DFT results

Within r2SCAN, a Ta atom occupying a Ti lattice site (TaTi) in cubic RuTi in Pm3̄m, cubic is found to have a net Bader charge of tantalum of 1.22 e, a Ta magnetic moment of 0 μB, a defect relaxation volume of 2.7 Å3, a d_min(Ta-Ru) of 2.67 Å and a d_min(Ta-Ti) of 3.09 Å.
Ta diffusion via vacancies in cubic AlMo₃ in Pm3̄n, cubic (substituting for Mo, as a complex with a vacant Mo site) was studied in r2SCAN, where its q_Bader(Ta) at the transition state equals 0.42 e, its local magnetic moment on Ta in the transition state equals 0 μB, its V_rel (saddle point) equals 0.9 Å3, its d_min(Ta-Mo) at the TS equals 2.57 Å and its d_min(Ta-Al) at the TS equals 2.79 Å.